Computed values

When Sr2Zn3O5 (space group Immm) is calculated with derived from HSE06, and from the study of doping limits (r2SCAN, against HSE06's band edges), the span between the two doping limits is 2.00 eV.
When the (201) surface of TlAgTe (space group Pnma) is calculated with r2SCAN meta-GGA, the surface energy is 0.25 J/m2.
When tetragonal ordered Mg0.2Cd0.8Te (space group I-4) is calculated with r2SCAN+rVV10, the density is 5.38 g/cm³, the energy above competing phases is 2 meV/atom and the cohesive energy is 2.58 eV/atom.
We ran r2SCAN meta-GGA on tetragonal Fe8Al (space group I4/mmm) and found that its energy of the cheapest swap of two unlike atoms is -0.45 eV.
When interstitial As in Rh2As (space group Pnma) is calculated with r2SCAN meta-GGA (remark: with the framework broken), the binding energy of one added As atom is -1.82 eV.
We ran r2SCAN meta-GGA on rhombohedral Hf5N4 (space group R-3m) and found that its density is 13.64 g/cm³, its energy above competing phases is 64 meV/atom, its cohesive energy is 7.41 eV/atom and its states at Fermi level is 0.46 per eV per atom.
We ran revTPSS on monoclinic BaCu3Si2 (space group C2/m) and found that its density is 6.14 g/cm³ and its states at Fermi level is 0.46 per eV per atom.
When SrBi2O4 (C2/m) is measured, the density is 7.392 g/cm³ (from XRD lattice parameters). When monoclinic SrBi2O4 (space group C2/m) is calculated with r2SCAN+rVV10, the density is 7.59 g/cm³, the energy above competing phases is -23 meV/atom and the cohesive energy is 4.51 eV/atom.
We ran r2SCAN meta-GGA on Bi4O3(BO3)2 (space group P21/c) and found that its electronic permittivity by r2SCAN is 5.00.
We ran r2SCAN meta-GGA on the (010) surface of olivine-type LiScGeO4 (remark: may be polar) and found that its surface energy is 1.41 J/m2.
We ran the study of adsorption in HSE06 (starting from r2SCAN's structures) on the (10-14) surface of rhombohedral Sc2TlP (space group R-3m) and found that its adsorption energy of O by HSE06 is -1.39 eV, its adsorption energy of S by HSE06 is -1.91 eV and its adsorption energy of O less that of S by HSE06 is 0.52 eV.
When AgBO2 (space group Cc) is calculated with QSGW with the vertex, the band gap by QSGW with the vertex is 4.43 eV and the least direct gap by QSGW with the vertex is 4.52 eV.
When a V_{Ga}^0 center in hexagonal Cu2HfGa (space group P6_3/mmc) (Ga-rich) is calculated with r2SCAN+rVV10, the defect formation energy is 2.71 eV.
When the (102) surface of CdHf2N3 (space group Pnma) is calculated with r2SCAN meta-GGA, the work function is 2.83 eV.
We ran r2SCAN meta-GGA on the (100) surface of HfTi2N (space group Cmmm) and found that its work function is 4.25 eV.
We ran r2SCAN+rVV10 on PbSnTeSe (space group R3m) and found that its bulk modulus is 43 GPa.
When Sc7InAl24N32 (space group Cmm2) is calculated with r2SCANh, the computed band gap is 4.13 eV.
We ran r2SCAN+rVV10 on triclinic Ca4MgAl2Si3O14 (space group P1) and found that its volume is 12.5 Å³/atom.
When Gd4Mo4O11 (space group Pbam) is calculated with r2SCAN meta-GGA, the energy of formation is -2.89 eV/atom.
When an O_{i} center in rhombohedral Bi3SbTe6 (space group R-3m) is calculated with r2SCAN+rVV10, against HSE06's band edges, the defect's acceptor level, above the valence-band top is 0.41 eV and the defect's deepest level, from the nearer band edge is 0.31 eV.
When tetragonal K3Mg2F7 (space group I4/mmm) is calculated with r2SCAN meta-GGA, the computed band gap is 7.68 eV.
Experiment gives CaVO3 (Pnma) a density of 4.291 g/cm³ (perovskite type, X-ray cell volume). When orthorhombic CaVO3 (space group Pnma) is calculated with r2SCAN+U, the density is 4.29 g/cm³ and the energy above competing phases is -3 meV/atom.
When monoclinic Ca2Ni3O8 (space group C2/m) is calculated with r2SCAN+U+rVV10 (remark: or more), the hole mass in the heaviest direction is 50 mₑ.
When cubic CuIn2Se4 (space group Fd-3m) is calculated with r2SCAN+rVV10, the shear modulus is 23 GPa and the Young's modulus is 62 GPa.